Computed values

ωB97X-D3(BJ) gives gaseous InH3(NH3)⁺ (doublet, in loosely held pieces, cation of: amminetrihydridoindium) a shortest In–H distance of 1.739 Å and an In–N interatomic distance of 4.334 Å.
ωB97X-D3(BJ) gives gaseous InH3(NCMe)⁻ (doublet, in loosely held pieces, anion of: (acetonitrile)trihydridoindium) a shortest In–H distance of 1.775 Å and an In–N interatomic distance of 6.299 Å.